First-principles data

- Ag₅BiO₄ in P2₁/c, (0 0 1) surface, Ag termination above O: r2SCAN scalar surface stress ½ Tr f (positive if tensile) -0.3 N/m
- InAs₀.₁₁₁Sb₀.₈₈₉ in F4̄3m, random substitutional alloy: r²SCAN+rVV10 volume 33.9 Å³/atom
- LaY₃O₆ in C2, F-for-O substitution (FO), Wyckoff 4c, x = 0.16, y = 0.41, z = 0.02: r²SCAN with HSE06 band edges (remark: further charges may be stable) number of unpaired electrons (q = +1) 0.00, number of unpaired electrons (q = 0) 1
- Bi₂ZnZrO₆ in R3, Bi monovacancy (VBi), Wyckoff position 3a at (0, 0, 0), chemical potentials most favourable to the defect: r²SCAN with HSE06 band edges defect formation energy at mid-gap 0.45 eV